crystal & method & result \\
\hline
L21 Co₂FeAl(111)/orthorhombic Ag₃PSe₄(010) junction & r2SCAN+rVV10 & smallest cross-interface atomic separation 2.12 Å; interface dipole -1.25 eV \\
TiO₂(101) [I4₁/amd]/trigonal HfS₂(0001) junction & r2SCAN+rVV10 & separation work 0.268 J/m2; smallest cross-interface atomic separation 2.83 Å; interface dipole 0.0534 eV \\